Simulation summary

Al<sub>6</sub>Co<sub>4</sub>NiPt (space group C2/m) by DFT-PBEsol → energy of mixing ΔE<sub>mix</sub> (reference states: Co<sub>2</sub>PtAl<sub>3</sub> and Co<sub>2</sub>NiAl<sub>3</sub>, both in space group Cmmm) 4.055 meV atom⁻¹, Poisson's ratio from the Hill-averaged bulk and shear moduli 0.287, polycrystalline longitudinal sound velocity 6.410 km s⁻¹, transverse sound velocity v<sub>t</sub> of the polycrystalline aggregate 3.501 km s⁻¹, Debye temperature (elastic) 508.7 K